Calculated properties

RbNaAg2Se2Te4 (space group C2) / GW (G0W0@r²SCAN) / calculated band gap: 0.53 eV
triclinic CuV$_{2}$O$_{6}$ (space group P-1, #2), +1% uniaxial deformation along [001] / DFT-HSE06 / lowest optical phonon at the zone centre (negative if imaginary): 93.50 cm⁻¹
cubic HfS$_{2}$ (space group Fd-3m, #227) / DFT-r2SCAN / formation energy: -1.82 eV per atom
chalcopyrite CuInS2 (space group I-42d) / DFT-PBEsol (remark: doubtful: the gap is so narrow that the bands may be crossed or inverted) / calculated smallest direct gap: 0.022 eV [expt.: band gap = 1.5 eV (chalcopyrite)]
tetragonal LaAgSi (space group I4$_{1}$md, #109), (001) plane strained biaxially by +2.4%, remaining dimensions unchanged / DFT-HSE06 (remark: without LO-TO splitting) / highest zone-center phonon frequency: 276 cm⁻¹
La6P2Se3S (space group C2) / r²SCAN+D4 / formation energy: -2.22 eV per atom
rhombohedral Sr$_{2}$AgAs (space group R-3m, #166) / DFT-PBEsol / bulk modulus: 27 GPa
rhombohedral Al$_{5}$P$_{2}$As$_{2}$Bi (space group R3m, #160) / DFT-PBEsol / lowest optical phonon at the zone centre (negative if imaginary): 32.83 cm⁻¹
tetragonal Ta$_{3}$Cr$_{2}$ (space group I4/mmm, #139) / DFT (LDA) / density of states within about 0.2 eV of the Fermi level: 1.049 states/eV per atom
Na2TiF6 (space group P-62m), on the lattice of Na2ZrF6 / HSE03 / calculated smallest direct gap: 5.644 eV
monoclinic K$_{2}$Lu$_{4}$TaNbO$_{12}$ (space group Cm, #8) / DFT-PBEsol / volume: 13.3 Å³ per atom
monoclinic Ag$_{4}$Cd$_{2}$Si$_{2}$Se$_{7}$S (space group Pm, #6) / DFT-r2SCAN / calculated band gap: 0.91 eV
tetragonal W$_{2}$IrRu (space group I4/mmm, #139) / DFT-HSE06 / formation energy: -0.15 eV per atom
orthorhombic Ca$_{2}$SnTe$_{3}$ (space group Immm, #71), -2% uniaxial deformation along [010] / MGGAC / calculated band gap: 1.55 eV
Hg3S2Te (space group R3m) / DFT-PBEsol / formation energy: -0.14 eV per atom
In5P2As3 (space group Cm) / r²SCAN+D3(BJ)-ATM / volume: 27.0 Å³ per atom